## substrate-free 1L 2H-WS2 containing an intralayer Si interstitial
rev-vdW-DF2 results
remark: the same atoms are lower as another defect; not checked against measurements
formation energy when neutral (from diamond-structure Si): 5.15 eV

## Ta on W's site beside an adatom of H in free-standing monolayer 2H-WSe2
rev-vdW-DF2 results
remark: the same atoms are lower as another defect; a lower bound, as the guest's own compounds aren't counted; not checked against measurements
formation energy when neutral (W-rich, with Ta from bcc Ta and H from H2 gas): 0.01 eV
formation energy when neutral (Se-rich, with Ta from bcc Ta and H from H2 gas): -1.47 eV

## an adatom of Ni on free-standing monolayer GaSe
r2SCAN+rVV10 results
remark: the same atoms are lower as another defect; not checked against measurements
formation energy when neutral (from fcc Ni): 2.47 eV

## in-plane N_Te + V_Te pair in a suspended 2H-MoTe2 monolayer
r2SCAN+rVV10 results
remark: a lower bound, as the guest's own compounds aren't counted; not checked against measurements
formation energy when neutral (Mo-rich, with N from N2 gas): 2.61 eV
formation energy when neutral (Te-rich, with N from N2 gas): 3.27 eV

## Ni adatom on a freestanding h-BN monolayer
rev-vdW-DF2 results
remark: not checked against measurements
formation energy when neutral (from fcc Ni): 3.73 eV

## Cr on Mo's site beside O on S's site in free-standing monolayer 2H-MoS2
rev-vdW-DF2 results
remark: its spin or shape changed in this method; a lower bound, as the guest's own compounds aren't counted; not checked against measurements
formation energy when neutral (Mo-rich, with Cr from bcc Cr and O from O2 gas): -1.87 eV
formation energy when neutral (S-rich, with Cr from bcc Cr and O from O2 gas): -3.20 eV

## lead atom replacing tin in a free-standing 1T-SnS2 monolayer
r2SCAN+rVV10 results
remark: a lower bound, as the guest's own compounds aren't counted; not checked against measurements
formation energy when neutral (Sn-rich, with Pb from fcc Pb): 1.41 eV
formation energy when neutral (S-rich, with Pb from fcc Pb): 0.03 eV

## Cl_ad on free-standing puckered single-layer SnS
r2SCAN+rVV10 results
remark: not checked against measurements
formation energy when neutral (from Cl2 gas): -0.97 eV

## a vacancy of Hf beside a vacancy of S in free-standing monolayer 1T-HfS2
HSE06 results
remark: not checked against measurements
formation energy when neutral (from hcp Hf and α-S): 8.42 eV
formation energy when neutral (Hf-rich): 5.76 eV
formation energy when neutral (S-rich): 3.10 eV

## Zn_Ga in free-standing monolayer GaTe
r2SCAN+rVV10 results
remark: not checked against measurements
formation energy when neutral (from hcp Zn and solid Ga): 0.77 eV

## Pt-for-Mo substitution in a freestanding 2H-phase MoSe2 monolayer
r2SCAN+rVV10 results
remark: not checked against measurements
formation energy when neutral (from fcc Pt and bcc Mo): 3.89 eV

## K_ad on free-standing ML GaS
HSE06 results
remark: not checked against measurements
formation energy when neutral (from bcc K): -0.19 eV

## Cr on Zr's site in free-standing monolayer 1T-ZrS2
r2SCAN+rVV10 results
remark: depends on the cell's size; a lower bound, as the guest's own compounds aren't counted; not checked against measurements
formation energy when neutral (Zr-rich, with Cr from bcc Cr): 3.93 eV
formation energy when neutral (S-rich, with Cr from bcc Cr): -1.26 eV

## Si_Mo in free-standing monolayer MoSi2N4
rev-vdW-DF2 results
remark: not checked against measurements
formation energy when neutral (from diamond-structure Si and bcc Mo): 4.36 eV

## palladium atom replacing platinum in a free-standing 1T-PtS2 monolayer
HSE06 results
remark: a hybrid suits the metal reservoir poorly; not checked against measurements
formation energy when neutral (from fcc Pd and fcc Pt): 0.80 eV

## F on Se's site in free-standing monolayer 1T-PtSe2
HSE06 results
remark: a hybrid suits the metal reservoir poorly; a lower bound, as the guest's own compounds aren't counted; not checked against measurements
formation energy when neutral (Pt-rich, with F from F2 gas): -1.28 eV
formation energy when neutral (Se-rich, with F from F2 gas): -0.50 eV

## free-standing single layer of 1T-SnSe2 with one adsorbed aluminum atom
r2SCAN+rVV10 results
remark: depends on the cell's size; not checked against measurements
formation energy when neutral (from fcc Al): -0.55 eV

## Cl_O in free-standing monolayer SnO
r2SCAN+rVV10 results
remark: the same atoms are lower as another defect; not checked against measurements
formation energy when neutral (from Cl2 gas and O2 gas): 2.89 eV